DFT results

compound & space group & system & functional & result \\
\hline
ZnFe15 & Pm-3m & - & vdW-DF-C09 & density of states within about 0.4 eV of the Fermi level 0.993 states/eV per atom; spin polarisation near the Fermi level 6.23 %; largest spin moment on one atom 2.313 μB \\
Sr$_3$AlN$_3$(0001) & P6$_3$/m, No. 176 & t$_{film}$ = 10.7 Å & GGA-PBEsol & electron affinity 2.81 eV \\
Hf$_2$S(10-10) & P6$_3$/mmc, No. 194 & t$_{film}$ = 5.8 Å & GGA-PBE & density of states within about 0.2 eV of the Fermi level 1.179 states/eV per atom \\
SnSi$_3$C$_4$ & P-43m, No. 215 & $\mathrm{Si_{C}}^{×}$ defect, 32-site supercell & GGA-PBEsol & mean outward shift of the defect site's first shell of neighbours 0.255 Å; largest shift of a host atom 0.269 Å \\